Calculated properties

* PdZrWSe₆ (space group #8), sheet, number of layers: 2: r2SCAN+D3(BJ) DOS within ~0.2 eV of EF 0.239 states/eV per atom